[DD-r2SCAN] α-aluminium oxide, tin replacing aluminum (Sn_Al), total magnetic moment 0 μB for q = +1 and 1 μB for q = 0 (remark: one charge is never the lowest (negative U); such values missed their lab check): vertical emission energy if radiative (electron capture at charge +1) = 0.98 eV, vertical photoionization energy (electron release from charge 0) = 4.91 eV, vertical emission energy if radiative (hole capture at charge 0) = 5.24 eV, vertical photoionization energy (hole release from charge +1) = 9.17 eV
[DFT (r2SCAN)] amorphous form of Ga2O3, O atom (neighbours Ga at 1.86 Å (which has 4 O), Ga at 1.88 Å (5 O), Ga at 1.95 Å (5 O)), pristine structure from quench run 6 (remark: not checked against measurements; a learned potential made the glass): initial-state O 1s binding-energy shift (relative to its element's mean in the defect-free film) = 0.32 eV
[hybrid DFT (HSE06)] monoclinic hafnium dioxide (P2_1/c), nitrogen-sulfur pair (N_O–S_O), most stable configuration of each charge state (remark: not checked against measurements): change in formation energy at a hydrostatic volume change of -1.5% (charge +1, Fermi level at the valence band top) = 129 meV, change in formation energy at a hydrostatic volume change of +1.5% (charge +1, Fermi level at the valence band top) = -144 meV, change in formation energy at -2% biaxial strain in the (001) plane (charge +1, Fermi level at the valence band top) = 479 meV, change in formation energy at +2% biaxial strain in the (001) plane (charge +1, Fermi level at the valence band top) = -484 meV, change in formation energy at -1% strain under uniaxial stress along [100] (charge +1, Fermi level at the valence band top) = 31 meV, change in formation energy at +1% strain under uniaxial stress along [100] (charge +1, Fermi level at the valence band top) = -34 meV
[RPBE on rescaled r2SCAN geometries] orthorhombic molybdenum mononitride (Pnma), F at a vacancy trap on the Mo sublattice, F with 2 Mo and 3 N neighbors, host N shifted to off-lattice positions (remark: not checked against measurements): binding energy of interstitial F to the vacancy (positive if they attract, without zero-point energy) = 2.09 eV, binding energy of interstitial F to the vacancy (positive if they attract, with zero-point energy from r2SCAN) = 2.10 eV
[rev-vdW-DF2] (101) surface of α-cristobalite SiO2 with 4.9 Q³ silanols/nm², band of the O-H stretch of weakly hydrogen-bonded OH bonded to Si (the lower in wavenumber of 2 such; 2 modes per cell) at the reacting site before the step O-SiMe3* + Si2Cl6 → O-Si(SiCl3)Cl2* + SiMe3Cl (earlier: SiMe3(NMe2) binds at O-H and loses NMe2 as HNMe2; SiCl3 = trichlorosilyl), computational cell 1.6 nm² in area: mean length of the stretching bonds = 0.981 Å
[r2SCAN molecular dynamics] (111)-oriented copper with 1.5 × 10¹⁴ hydrogen atoms/cm² added to its bare surface, recoil ejection of Cu from the surface, kick along the outward normal to the Cu atom, which has 9 Cu-Cu and 1 Cu-H bonds to the surface and lies 0.96 Å below the highest atom, 0.66 nm² cell at 0 K, one trajectory after a recoil of 4.851 eV, the departing fragment being the kicked atoms with any ligands that hung on them, less any that have broken away: force pulling the departing fragment back (at 13.99 fs) = 0.91 eV/Å, force pulling the departing fragment back (at 27.19 fs) = 1.30 eV/Å, force pulling the departing fragment back (at 42.59 fs) = 1.68 eV/Å, force pulling the departing fragment back (at 60.19 fs) = 1.84 eV/Å, force pulling the departing fragment back (at 82.19 fs) = 1.58 eV/Å, force pulling the departing fragment back (at 108.59 fs) = 0.99 eV/Å
[PBEsol ΔSCF on r2SCAN+rVV10 geometries] 4H-SiC(0001) surface functionalized with one OH at each top-layer Si site, C atom (bonded to 3 H and Al; one of 3 alike) of intact adsorbed AlMe3, coverage 1.02 × 10¹⁴ cm⁻² (remark: not checked against measurements; an idealized termination): core-level C 1s binding-energy shift (relative to C bonded to 3 H and Al in gaseous AlMe3) = -1.85 eV
[r2SCAN+rVV10//rev-vdW-DF2] surface step SiH2Cl2* → SiH2Cl* + Cl* on the Ni termination of δ-Ni2Si(100) (cell axes b < a < c) covered beforehand with 2.9 CH2CHCH2 per nm², slab area 1.05 × 10⁻¹⁴ cm² per cell (remark: the same calculation in rev-vdW-DF2 missed its lab check on clean surfaces' barriers; the layer rearranges into a higher form than its reference, and a lower one may exist): activation barrier from the adsorbed reactant = 1.06 eV, reverse activation barrier from the separately adsorbed products = 1.26 eV, energy of the transition state relative to the gas-phase reactant = -0.50 eV, energy of the transition state less that on the clean surface, both relative to the gas = 0.99 eV
[HSE06//r2SCAN+rVV10] β-Si3N4(0001) with 6.0 OH and 6.0 NH per nm², after adsorbing 0.7 HCl per nm², 1.50 nm² cell (remark: the starting surface has a lower form): highest occupied level of the slab's upper half (relative to vacuum) = -7.80 eV, lowest unoccupied level of the slab's upper half (relative to vacuum) = -1.57 eV
[DFT (PBEsol)] cubic zinc telluride (F-43m), [111] tensile deformation with full transverse and shear relaxation (remark: the same calculation in r2SCAN missed its lab check): ideal tensile strength (first peak of the true stress) = 8.24 GPa
[DFT (r2SCAN)] cubic elemental silicon (Fd-3m), Ag interstitial at the interstitial-type Frank partial dislocation, Burgers vector 1/3⟨111⟩, line along ⟨110⟩, fault plane (111), core structure: 5/7 ring, with every atom fourfold, one defect per 15.4 Å of line (remark: this method missed its lab check): binding energy to the dislocation (positive if they attract, charge +1) = 1.05 eV
[DD-PBE0 on HSE06 geometries] rutile tin(IV) oxide, gallium-antimony pair (Ga_Sn–Sb_Sn), charge +1, spin 1/2, about Cs symmetry, nucleus: Ga with 6 O at 1.96 to 2.16 Å, part of the defect, 2.16 Å from the atom with the most spin: quadrupole coupling eQVzz/h of ⁶⁹Ga = 21.4 MHz, net spin on the atom (in its Voronoi cell) = -0.007 electrons
[r2SCAN + T-matrix and Boltzmann transport] zinc-blende GaSb (F-43m), O on Sb's site, charge -1, O relaxed off the site, no free-carrier scattering, 1e20 defects/cm³ (remark: this method missed its lab check on dopants that give free carriers): mean phonon-defect scattering rate from the mass change alone (0.5 THz) = 0.040 ns⁻¹, mean phonon-defect scattering rate from the mass change alone (1 THz) = 0.69 ns⁻¹, mean phonon-defect scattering rate from the mass change alone (1.5 THz) = 6.2 ns⁻¹, mean phonon-defect scattering rate from the mass change alone (2 THz) = 28 ns⁻¹, mean phonon-defect scattering rate from the mass change alone (3 THz) = 20 ns⁻¹
[r2SCAN+rVV10 on r2SCAN geometries] interstitial Ni in a-SiCN:H with 39 at.% H, charge state 0, averaged over the lowest-energy site in each cell (remark: not checked against measurements; the glass is a bond-switching model): solution energy (against bulk Ni) = 1.31 eV
[DFT (r2SCAN)] ordered Hf0.5Zr0.5O2 (Pc), carbon-gallium pair (C_O–Ga_Hf), polar orthorhombic, layer-by-layer Hf/Zr ordering on (001), defect charge +1, O site (nearest neighbors: 2 Hf at 2.12–2.24 Å, 2 Zr at 2.15–2.26 Å): Bader charge of Zr (one atom 3.6 Å from the defect's centre) = 2.69 e, Bader charge of O (one atom 5.0 Å from the defect's centre) = -1.32 e, Bader charge of Zr (one atom 5.5 Å from the defect's centre) = 2.69 e
[DFT (r2SCAN)] amorphous In-Zn oxide (In:Zn = 1:3), 12 O atoms (those within 4 Å of the defect) at interstitial H (charge -1; as H on metal; nearest metals Zn at 1.6 Å, Zn at 1.7 Å, Zn at 2.7 Å, In at 2.9 Å and Zn at 3.2 Å) (remark: not checked against measurements; a learned potential made the glass; usually not the lowest form at this charge; includes a lasting rearrangement of the glass; without the cell's charged background, about 0.2 eV higher per unit of positive charge): mean initial-state O 1s binding-energy shift (relative to the same atoms without the defect) = -0.06 eV
[HSE06 on r2SCAN geometries] additional rhodium atom in an amorphous SiBCN matrix containing 8% hydrogen, mean of per-cell minimum-energy sites (remark: not checked against measurements; the glass is a bond-switching model; the guest binds to a flaw of the glass in some cells; charge or spin leaves the guest in some cells): transition level above valence band (+1/-1) = 1.88 eV
[LAK on r2SCAN geometries] MgZnO2 (Pmc21) with Ga on 6.25% of the Zn sites (1.3×10²¹ cm⁻³), ordered alloy, periodic array of neutral dopants, at the undoped r2SCAN lattice, no spin-orbit coupling (remark: the same calculation in HSE06 missed its lab check): optical effective mass along a (undoped host with as many electrons in rigid bands) = 0.496 m_e, optical effective mass along b (undoped host with as many electrons in rigid bands) = 0.514 m_e, optical effective mass along c (undoped host with as many electrons in rigid bands) = 0.505 m_e
[r2SCAN on r2SCAN+rVV10 geometries] (2×2) phase of fcc-site O on Ir(111) at 1/4 ML coverage, Cl atom (bonded to Mo, and to Ir of the surface; Cl-Mo 2.54 Å, Cl-surface Ir 2.41 Å) of intact adsorbed MoOCl4, coverage 0.98 × 10¹⁴ cm⁻² (remark: at best metastable, as a reacted form is lower): Bader charge of Cl (ground state) = -0.38 e, Bader charge of Cl (with the core hole, counting its charge) = 0.03 e, adsorbate's gain of Bader electrons with the core hole (which overstates the charge transfer) = 0.71
[r2SCAN-D4//ωB97X-D3(BJ)] the gas-phase dissociative electron attachment e⁻ + Co(acac)(CO) → Co(acac)⁻ + CO, acac: acetylacetonato (remark: not checked against measurements): thermochemical threshold energy at 0 K = 1.74 eV
[DFT (r2SCAN)] orthorhombic titanium disilicide (Fddd), self-supporting film (orientation (111), thickness 3.1 nm), a < b < c, 50 atomic layers thick, both surfaces Si-terminated, cut 0.28 Å above the next Si plane (remark: not checked against measurements; partly reconstructed from the ideal cut): excess energy over the bulk crystal (0 K, surplus atoms referred to diamond Si) = 0.112 eV/atom, excess energy per nominal surface area (0 K, surplus atoms referred to diamond Si) = 1.99 J/m²
[RPBE at r2SCAN's lattice] hexagonal lanthanum(III) oxide (P-3m1), silicon-hydrogen pair (Si_La–H_i), charge 0, Cs symmetry, local vibrational mode: the 3rd highest of 7, shared by the defect's H and Si (remark: its lab check passed, but had no case like this): harmonic wavenumber (70-site cell, one k-point) = 846 cm-1
[DFT (r2SCAN)] cubic yttrium(III) oxide (Ia-3), Fe_i diffusion, path: the lowest for long-range travel, charge +3 (remark: the supercell may bias an open shell's anisotropy; not checked against measurements): lowest principal value of the saddle's elastic dipole less the ground state's orientation average (positive if it expands the crystal) = -9.5 eV, middle principal value of the saddle's elastic dipole less the ground state's orientation average (positive if it expands the crystal) = 0.0 eV, highest principal value of the saddle's elastic dipole less the ground state's orientation average (positive if it expands the crystal) = 3.1 eV
[DFT (r2SCAN)] amorphous form of InGaZnO4, O atom (bonded to 1 In, 2 Ga and 1 Zn; 2.40 Å from the defect) at an O vacancy holding one H (charge -1; as H on metal; the missing O was bonded to 2 Ga and 1 Zn; nearest metals Ga at 1.4 Å, Zn at 1.9 Å, Ga at 2.3 Å, Ga at 3.0 Å and Zn at 3.4 Å) (remark: not checked against measurements; a learned potential made the glass; it may ionize in a larger cell; metals trap two of the electrons, and in HSE06 such forms are almost never as stable as charge +1; without the cell's charged background, about 0.2 eV higher per unit of positive charge; with the core hole its sign may differ): initial-state O 1s binding-energy shift (relative to its element's mean in the defect-free film) = 0.11 eV, initial-state O 1s binding-energy shift (relative to the same atom without the defect) = -0.22 eV
[DFT (r2SCAN)] ZnO (P63mc) with P on 1.39% of the Zn sites (5.9×10²⁰ cm⁻³), periodic array of neutral dopants, at the undoped r2SCAN lattice, site symmetry 3m (remark: the same calculation in HSE06 missed its lab check): change from spin-orbit coupling in the optical effective mass (undoped host with as many electrons in rigid bands) = 0.0 %
[PBE0-D3(BJ) on r2SCAN+rVV10 geometries] x = 1.75 composition of a-SiOₓ modeled by Si40O70, one N2 molecule, most favorable site in one cell, center to nearest glass atom 3.23 Å before insertion, shortest contact after insertion 3.11 Å for N–O (remark: not checked against measurements; the glass is a bond-switching model): solution energy (from the free gas, negative if bound) = -0.29 eV
[hybrid DFT (HSE06)] wurtzite aluminium nitride (P6_3mc), hafnium-hafnium pair (Hf_Al–Hf_Al), charge 0, spin 1, about Cs symmetry, nucleus: Al with 4 N at 1.84 to 1.90 Å, 3.19 Å from the atom with the most spin, mean of 2 alike (remark: the ground state is unsure; the isotropic part lacks core polarization): principal ²⁷Al hyperfine value (smallest in size) = 20.6 MHz, principal ²⁷Al hyperfine value (middle in size) = 20.7 MHz, principal ²⁷Al hyperfine value (largest in size) = 24.6 MHz
[r2SCAN ΔSCF on r2SCAN+rVV10 geometries] Si0.5Ge0.5(100)-p(2×2) (clean, asymmetric-dimer model), I atom (bonded to Si, and to Si of the surface) of intact adsorbed SiH2I2, coverage 0.82 × 10¹⁴ cm⁻² (remark: not checked against measurements; one random arrangement of the alloy; at best metastable, as a reacted form is lower): core-level I 3d5/2 binding-energy shift (relative to I bonded to Si in gaseous SiH2I2) = -0.74 eV, initial-state part of the I 3d5/2 shift (relative to I bonded to Si in gaseous SiH2I2) = 1.47 eV, final-state (screening) part of the I 3d5/2 shift (relative to I bonded to Si in gaseous SiH2I2) = -2.21 eV
[rev-vdW-DF2] pristine (0001) facet of Re, ordered monolayer of the carboxylic acid C5H10O2 (R-COOH → RCOO* + ½ H2, R = butyl), grafting density 3.81 molecules/nm², 1 per simulation cell (remark: this kind of calculation missed its lab check; such changes were mostly too negative): change in work function on coating = -1.42 eV
[DFT (r2SCAN)] an extra Rh atom in silicon-rich hydrogenated amorphous silicon nitride (SiN:H) with 13% H, charge +1, mean over cells (remark: not checked against measurements; the glass is a bond-switching model; a lower path may be missing; the glass settles at the lowest site, which raises the barrier): barrier to migrate 10 Å from its lowest site = 3.24 eV
[r2SCAN ΔSCF on HSE06 geometries] SiO2 on polar 4H-SiC surfaces, Si atom (bonded to 3 C at 1.75 to 1.80 Å; 3.6 Å from the defect's centre; 1.2 Å into the 4H-SiC from the interface at the Si face (0001) of 4H-SiC) at a C dangling bond (backed by three Si, a C adatom over a second-layer C) with N in place of the C (charge 0; 0.3 Å into the amorphous SiO2 from the interface at the Si face (0001) of 4H-SiC) in a stack (remark: atoms' shifts narrowly missed their lab check; one small model of the interface; atoms move off their sites; the frozen core made Si's shifts 12% too large in test molecules): core-level Si 2p binding-energy shift (relative to the mean line inside the 4H-SiC without the defect) = 0.38 eV
[RPBE-D3//r2SCAN+rVV10] B2H6 on the fluorinated rutile TiO2(110) surface carrying 5.2 terminal and 5.2 bridging F atoms per nm², coverage 0.87 per nm², reacted: split into B2H5F (with F from the surface, unbound) and HF (with F from the surface, unbound), 1 B-H bond opened (remark: not checked against measurements; electrons probably enter the slab's conduction band, so it's sensitive to the cell and method; depends on the slab's thickness; the surface is metastable, as it has a lower form; other products may be lower): reactive adsorption energy from the gas (negative if exothermic) = -1.17 eV